Calculated properties

hydrogen-covered Si(001)-(2×1) surface, apart from the reaction site, with one gallium atom in the nearest equivalent top-layer site that has no bond to the reaction site, reaction Si2H6(g) → SiH3* + SiH3* (dissociative adsorption) at the two atoms of one dimer (bare Si and bare Si), no H bonded to Ga, surface unit cell of 2.36 nm²
functional: transition-state theory on rev-vdW-DF2//r²SCAN+rVV10
remark: r2SCAN+rVV10 missed its lab check on barriers
log10 of the rate constant of crossing the barrier in s⁻¹ (from the adsorbed state, 800 °C): 9.5
log10 of the rate constant of crossing the barrier in s⁻¹ (from the adsorbed state, 1000 °C): 10.0

clean Si(001)-(2×1) with one Sn atom in the nearest equivalent top-layer site not bonded to the reaction site, reaction PH3(g) → PH2* + H* (dissociative adsorption) at the two atoms of one dimer (bare Si and bare Si), 2.36 nm² surface cell
functional: transition-state theory on rev-vdW-DF2//r²SCAN+rVV10
remark: r2SCAN+rVV10 missed its lab check on barriers; the adsorbed state is at another site
log10 of the rate constant of crossing the barrier in s⁻¹ (from the adsorbed state, 400 °C): 6.7
log10 of the rate constant of crossing the barrier in s⁻¹ (from the adsorbed state, 600 °C): 8.1
log10 of the rate constant of crossing the barrier in s⁻¹ (from the adsorbed state, 800 °C): 8.9
log10 of the rate constant of crossing the barrier in s⁻¹ (from the adsorbed state, 1000 °C): 9.5